Computed values

compound	symmetry	functional	remark	net moment [μB per atom]
intermetallic TmAu4	I4/m, tetragonal	PBE	4f moments left out	0.00
nickel iron fluoride NiFeF6	P-1, triclinic	r2SCAN+U	-	0.00
Tl3Mn2As2F13	C2/m, monoclinic	r2SCAN+U	-	0.00
sodium gadolinium iridium sulfide NaGd2IrS2	P-3m1, trigonal	r²SCAN	-	0.00